At the hybrid DFT (HSE06) level, triclinic ZnGe2P2 in No. 1 shows a computed least direct gap of 1.67 eV.

According to hybrid DFT (HSE06), tetragonal LiCuO in No. 138 has a computed least direct gap of 2.74 eV.

At the r2SCAN+U level, monoclinic Cr3F7 in No. 12 shows a computed least direct gap of 1.99 eV.

According to hybrid DFT (HSE06), tetragonal Li2ZnSiS4 in No. 82 has a computed least direct gap of 4.49 eV.

At the hybrid DFT (HSE06) level, cubic Cs2Ge2O3 in No. 199 shows a computed least direct gap of 2.40 eV.

According to r2SCAN+U, monoclinic iron oxyfluoride in No. 8 has a computed least direct gap of 2.67 eV.

According to HSEsol, tetragonal NaLiSnTe2 in No. 129 has a computed least direct gap of 0.97 eV, a density of 4.92 g/cm³ and an energy above competing phases of 32 meV/atom.

According to DFT (PBE), monoclinic H3B7O9 in No. 5 has a computed least direct gap of 5.74 eV.

According to hybrid DFT (HSE06), orthorhombic barium vanadium sulfide in No. 36 has a computed least direct gap of 1.43 eV.

According to hybrid DFT (HSE06), Mg3AlBN4 in P2/m has a computed least direct gap of 3.70 eV.

At the hybrid DFT (HSE06) level, Li2ZnGeSe4 in Pc shows a computed least direct gap of 2.99 eV. Experimentally, it has a band gap of 2.5 eV (monoclinic, approximate value).

According to hybrid DFT (HSE06), Ra2YInO5 in P4/nmm has a computed least direct gap of 3.24 eV.

According to hybrid DFT (HSE06), monoclinic LiAgF4 in No. 12 has a computed least direct gap of 3.21 eV.

According to DFT (r2SCAN), Mg(ClO4)2 in P-3 has a computed least direct gap of 6.85 eV.

According to hybrid DFT (HSE06), triclinic KTlSn2S6 in No. 1 has a computed least direct gap of 2.48 eV.

At the HSE06+D3 level, orthorhombic C7H12N2Cl2 in No. 63 shows a computed least direct gap of 4.80 eV and a density of 1.33 g/cm³.